Q: What does r2SCAN ΔSCF on r2SCAN+rVV10 geometries give for a surface O atom (bonded to Si, and to Mo of the adsorbate; 0.4 Å below the adsorbate-free surface's top heavy atom) beside reacted Mo(NMe2)4 (inserted into a surface Si-O bond) on F-terminated amorphous SiO$_2$ (4.1 F nm⁻²) (coverage 0.69 per nm²) (remark: its lab check passed, but had no case like this; one small patch, and a learned potential made the glass; the surface is metastable, as it has a lower form; other products may be lower)?
A: The O 1s binding energy (referenced to the vacuum level of the adsorbate-free surface, calibrated to one measured line) is 535.75 eV, the O 1s core-level shift with respect to the substrate line is -3.05 eV, the initial-state contribution to the O 1s core-level shift relative to the substrate peak is -2.33 eV and the final-state relaxation term in BE(O 1s) − BE(substrate O 1s) is -0.72 eV.

Q: What does rev-vdW-DF2 give for the band of the O-H stretch of weakly hydrogen-bonded OH bonded to three Zn (one mode per cell) at the reacting site after the step O-H* + SiMe3(NMe2) → O-SiMe3* + HNMe2 on hydroxyl-covered wurtzite-type ZnO(0001) with 5.6 bridged OH groups per nm² (1.1 nm² cell) (remark: such values missed their lab check in r2SCAN+rVV10; the slab has an unscreened polarization field; the product may have lower forms)?
A: The harmonic frequency is 3674 1/cm.

Q: What does r2SCAN give for Sn on Ta's site next to a vacancy of Ta in theta-TaN (space group P-6m2) (in the lowest form on its migration path) (remark: a rival form or path lies close; not checked against measurements)?
A: The defect relaxation volume is 1.6 Å^3.

Task: estimate the HSE06 (partly with r2SCAN force constants) + T-matrix and Boltzmann transport result for Zr on Mg's site in MgO (space group Fm-3m) (charge +1, 1 unpaired electron, no free-carrier scattering, 1e20 defects/cm³) (remark: the same calculation in r2SCAN missed its lab check on dopants that give free carriers; the defect's scattering is probably a little low; leaves out scattering by the defect's spin or reorientation).
Answer: lattice thermal conductivity κ$_L$ at 300 K for a boundary mean free path of 20 nm 16.1 W m-1 K-1, lattice thermal conductivity κ$_L$ at 300 K for a boundary mean free path of 100 nm 24.1 W m-1 K-1 and lattice thermal conductivity κ$_L$ at 300 K for a boundary mean free path of 1000 nm 31.9 W m-1 K-1

Q: What does PBEsol give for the band of the C-C stretch of CH2 bonded to C and Ru (mixed with the umbrella of CH3 bonded to C; scissor of CH2 bonded to C and Ru; the higher in wavenumber of 2 such; one mode per cell) at the reacting site after the step Ru(dmbd)(CO)3 → Ru(dmbd)(CO)2* + CO (dmbd = 2,3-dimethylbutadiene) on hydroxylated (0001) surface of α-Al$_2$O$_3$ at a bridging OH coverage of 15.3 nm⁻² (1.4 nm² cell) (remark: such values missed their lab check in r2SCAN+rVV10; the product may have lower forms)?
A: The harmonic frequency is 1298 1/cm.

Task: estimate the HSE06 result for monoclinic (P21/c) Hf0.25Zr0.75O2 with Si on 6.25% of the cation sites (stress-free, one quasi-random Zr23Hf7Si2O64 cell) (remark: not checked against measurements).
Answer: average ion-clamped dielectric constant ε$_∞$ 4.36

Task: estimate the r2SCAN+rVV10//rev-vdW-DF2 result for Rh(CH$_2$CHCH$_2$)(CO)(ads) → Rh(CO)(ads) + CH$_2$CHCH$_2$(ads) on Rh(100) (remark: the same calculation in rev-vdW-DF2 missed its lab check).
Answer: activation barrier relative to the adsorbed reactant 0.23 eV

Task: estimate the HSE06 result for a defect pair of a phosphorus atom occupying a silicon lattice site and a boron atom occupying a silicon lattice site in sinoite (disilicon dinitride oxide) (charge +1, spin 1/2, about C1 symmetry, nucleus: Si with 1 O at 1.61 Å and 3 N at 1.70 to 1.82 Å, 1.82 Å from the atom with the most spin) (remark: not fully relaxed).
Answer: net spin within the atom's Voronoi cell -0.004 electrons, spin-up minus spin-down s occupation in the atom's PAW sphere -0.003 electrons, p-orbital spin population in the atom's PAW sphere -0.008 electrons and d-orbital spin population in the atom's PAW sphere 0.001 electrons

Q: What does r2SCAN+rVV10 give for a surface N atom (bonded to H and 3 Ti, and to Ga of the adsorbate; 0.2 Å above the adsorbate-free surface's top heavy atom) beside the adsorbed product of the step N-H* + GaMe3 → N-GaMe2* + CH4 on TiN(111) with NH adsorbed at 100% of the lattice positions that the next N atoms would occupy (coverage 1.08 per nm²) (remark: an idealized termination; the product may have lower forms)?
A: The bond distance R(N–H) is 1.02 Å, the shortest N–Ti bond length is 2.09 Å, the N-Ti bond length (max) is 2.25 Å and the length of the N-Ga bond to the adsorbed species is 2.19 Å.

Task: estimate the binary-encounter-Bethe (BEB) theory on G0W0 levels//ωB97X-D3(BJ) result for gaseous Mo(PH3) (name: (phosphine)molybdenum) (remark: not checked against measurements; a species has a lower, rearranged form).
Answer: total electron-impact ionization cross section Q$_{ion}$(8 eV) 1.12 Å², total electron-impact ionization cross section Q$_{ion}$(10 eV) 2.72 Å², total electron-impact ionization cross section Q$_{ion}$(12 eV) 4.09 Å², total electron-impact ionization cross section Q$_{ion}$(15 eV) 6.00 Å², total electron-impact ionization cross section Q$_{ion}$(20 eV) 8.75 Å² and total electron-impact ionization cross section Q$_{ion}$(30 eV) 11.7 Å²

Q: What does r2SCAN ΔSCF give for Ga on As's site next to Se on As's site in zinc-blende GaAs (space group F-43m) (charge -1, atom: As with 4 Ga at 2.43 to 2.48 Å, 4.0 Å from the defect) (remark: such values missed their lab check; one k-point can split like atoms by about 0.3 eV)?
A: The As 3d core-level shift relative to the perfect crystal is -0.38 eV, the initial-state As 3d binding-energy shift with respect to the pristine crystal is -0.37 eV and the screening contribution to the As 3d binding-energy shift with respect to the pristine crystal is -0.01 eV.

Q: What does LAK on r2SCAN geometries give for a Ga atom (bonded to 4 O; 2.94 Å from the defect) at interstitial H (charge -1; as H on metal; nearest metals Zn at 1.6 Å, In at 2.4 Å, Ga at 2.9 Å, In at 3.0 Å and In at 3.0 Å) in In-Ga-Zn oxide (amorphous, 4:1:1 metal atomic ratio) (remark: such values missed their lab check; a learned potential made the glass; usually not the lowest form at this charge)?
A: The ⁷¹Ga quadrupole coupling C_Q (eQV_zz/h) is 32.4 MHz.

Task: estimate the r2SCAN result for a defect pair of a gallium-site vacancy and a sulfur atom occupying an oxygen lattice site in beta-gallium(III) oxide (space group C2/m, monoclinic) (on the Ga site with 4 O neighbours at a mean 1.84 Å and the O site with 3 Ga neighbours at a mean 1.91 Å, net spin 0 μB at charge -1 and 1 μB at charge -2, in a metastable form at charge -1) (remark: the same atoms are lower as another defect; a lower electronic state was found; one charge is never the lowest (negative U); one vibration describes it poorly; such barriers missed their lab check, and real ones can be far lower).
Answer: E$_b$,n (classical, CC diagram, q = -1 before capture) 0.30 eV

Task: estimate the r2SCAN result for magnesium and zirconium co-doped AlN, hexagonal BN-like polymorph with planarity enforced, 8.33% and 8.33% of cation sites respectively (clamped to the wurtzite phase's (0001) plane at 0% biaxial strain, one quasi-random Al40Mg4Zr4N48 cell) (remark: not checked against measurements).
Answer: lattice parameter a 3.178 Å and lattice constant c 4.508 Å

Q: What does HSE06 give for a defect pair of a tantalum atom occupying a tin lattice site and an aluminum atom occupying a tin lattice site in tetragonal rutile tin dioxide (charge +1, spin 1/2, about Cs symmetry, nucleus: O with 1 Al at 1.93 Å and 2 Sn at 2.10 Å, 2.7 Å from the atom with the most spin, mean of 2 alike)?
A: The smallest-magnitude principal value of the ¹⁷O hyperfine tensor is 0.68 MHz, the oxygen-17 hyperfine interaction tensor eigenvalue with the middle absolute value is 0.80 MHz, the principal component of A(¹⁷O) with the largest absolute value is -22.7 MHz and the core correction A$_{1c}$ to the ¹⁷O Fermi-contact hyperfine coupling is 6.46 MHz.

Q: What does ωB97M-V//ωB97X-D3(BJ) give for gaseous MoCl4(thf)2 (name: tetrachlorobis(tetrahydrofuran)molybdenum)?
A: The multiplicity of the most stable spin state is 3.

Task: estimate the PBEsol result for cubic ZrN (zirconium nitride) (space group Fm$\bar{3}$m, cubic) (in uniaxial strain normal to (100), lateral lattice held) (remark: not checked against measurements; in r2SCAN an instability sets in before the peak).
Answer: ideal strength under uniaxial strain (first maximum of the true stress) 34.1 GPa and engineering tensile strain at peak stress 13.4 %

Q: What does r2SCAN + a Boltzmann size-effect model give for HfAu3 (space group Pmmn) ((100) top surface, current along [001], single crystal with fully diffuse surfaces, with the a axis shorter than b) (remark: not checked against measurements; its bulk resistivity comes from a calculation that missed its lab check)?
A: The electrical resistivity at T = 295 K for a square cross-section interconnect line with 5 nm width is 76.5 μΩ·cm, the electrical resistivity at T = 295 K for a square cross-section interconnect line with 10 nm width is 55.3 μΩ·cm and the electrical resistivity at T = 295 K for a square cross-section interconnect line with 20 nm width is 44.5 μΩ·cm.

Task: estimate the HSE06-D3(BJ)//r2SCAN+rVV10 result for the reaction Mg* + 2 F* + 2 CH3SH(g) → Mg vacancy + Mg(SCH3)2(g) + 2 HF(g) at a top Mg atom (originally bonded to 5 F) on MgF$_2$(110) facet (1.58 nm² cell) (remark: r2SCAN+rVV10 missed its lab check on which materials etch).
Answer: overall reaction energy per removed atom 7.16 eV

Q: What does RPBE ΔSCF on r2SCAN+rVV10 geometries give for an O atom (in O2; bonded to O, and to Pd of the surface) of reacted O3 (split into O2 (on Pd) and O (on Pd)) on uncovered (111) face of palladium (coverage 0.95 per nm²) (remark: other products may be lower)?
A: The O 1s BE (vs. E$_F$, one-point calibration to experiment) is 530.68 eV.

Task: estimate the r2SCAN + T-matrix and Boltzmann transport result for Rh on Si's site in diamond cubic Si (space group Fd-3m) (charge -1, no free-carrier scattering, 1e20 defects/cm³) (remark: this method missed its lab check on dopants that give free carriers; rough, as its electronic state depends on the k-points; its structure depends on the supercell's size).
Answer: lattice thermal conductivity κ$_L$ at 300 K in the mass-only approximation for defect scattering 83.3 W m-1 K-1 and κ$_{lat}$ at 300 K with the defect modeled as a pure force-constant perturbation 57.1 W m-1 K-1

Task: estimate the r2SCAN+rVV10 result for the etch step (*Cl)(*PCl)InCl2 → the surface without it + InCl3(g) (InCl3 leaving; once the site has reacted with 3 Cl2) on bare InP(110) surface (1.47 nm² cell) (remark: not checked against measurements; it's only for a move to another site).
Answer: reaction energy excluding product desorption 0.00 eV

Task: estimate the PBE0-D3(BJ)/SMD//B3LYP-D4 result for the aqueous cleavage of the Si-O bond of SiF3-OSiF3 (a cluster model of SiO2) by water (3 further explicit waters, in pure water, associative path) (remark: this method missed its lab check).
Answer: ΔG$_{PC}$ relative to isolated reactants (T = 25 °C) -4.1 kJ/mol

Q: What does DD-PBE0 give for oxygen vacancy in amorphous In–Ga–Sn–O (In:Ga:Sn = 1:1:1) (mean over sites) (remark: a learned potential made the glass; not checked against measurements; only 6 of 12 sites gave a value; in r2SCAN it would probably ionise first at most sites; a larger cell would probably lower r2SCAN's barrier at most sites)?
A: The minimum single-hop barrier for vacancy migration, q = 0 is 1.64 eV.